{"compound": "ordered CdS0.2Te0.8", "space_group": "Cm", "method": "PET-OMat-S (machine-learned potential)", "volume [Å³/atom]": 34.2}
{"compound": "Ti3InN", "space_group": "R-3m", "method": "DFT (PBEsol)", "volume [Å³/atom]": 14.3}
{"compound": "Ba3Hf3AsP5", "space_group": "Cm", "method": "HSE06 hybrid DFT", "volume [Å³/atom]": 24.8}
{"compound": "ScNbO4", "space_group": "Pnc2", "method": "DFT (PBEsol)", "volume [Å³/atom]": 11.6}
{"compound": "Sc4ZrTi6Mn5P8", "space_group": "Cmm2", "method": "DFT (PBEsol)", "volume [Å³/atom]": 14.3}
{"compound": "ZrNi6Si6", "space_group": "P6/mmm", "method": "DFT (PBEsol)", "volume [Å³/atom]": 12.0}
{"compound": "WRu3Ge4", "space_group": "R3", "method": "DFT (PBEsol)", "volume [Å³/atom]": 14.3}
{"compound": "Ti2PtAl3", "space_group": "P6_3/mmc", "method": "MACE-MPA-0 (machine-learned potential)", "volume [Å³/atom]": 15.9}
{"compound": "Al2S2Te", "space_group": "C2/m", "method": "SevenNet-l3i5+D3(BJ) (machine-learned potential)", "volume [Å³/atom]": 23.4}
{"compound": "PdAu2Sn2Sb2", "space_group": "C2/m", "method": "r2SCAN meta-GGA", "volume [Å³/atom]": 23.3}
{"compound": "Pb4CdTeS4", "space_group": "Immm", "method": "HSE06 hybrid DFT", "volume [Å³/atom]": 26.7}
{"compound": "Y2Sc4AsS5", "space_group": "P1", "method": "DFT (PBEsol)", "volume [Å³/atom]": 18.7}
{"compound": "Cd3SnS2Te2", "space_group": "Pmm2", "method": "DFT (PBEsol)", "volume [Å³/atom]": 24.2}
{"compound": "Cs2TeO4", "space_group": "I4/mmm", "method": "r2SCAN meta-GGA", "volume [Å³/atom]": 18.2}
{"compound": "In8Sn3", "space_group": "C2/m", "method": "DFT (PBEsol)", "volume [Å³/atom]": 25.8}
{"compound": "ordered Sr2InAu3Sn1.5Ge2.5", "space_group": "Fmm2", "method": "optPBE-vdW", "volume [Å³/atom]": 24.6}